DFT results

O interstitial near the amorphous HfO2/amorphous In2O3 interface (distance to interface 2 = 0.3 Å, in a-HfO2, local coordination 1 Hf + 2 O at q = +2, 3 Hf at q = -2) was studied in HISS (remark: one site in one model; a metastable level in HSE06; not converged with the cell's size; its depth differs with its charge; the same calculation in HSE06 missed its lab check), where its (0/-1) charge transition level above the VBM of amorphous In2O3 equals 2.66 eV.